First-principles data

Compound  Symmetry  System  Functional  Remark  E_form [eV]
BiSn5Cu4Au2  P3m1  neutral vacancy on the gold sublattice (site 1 of 2), 36-atom cell, from the pure elements  rVV10  doubtful: it includes the strain energy of another functional's geometry  0.50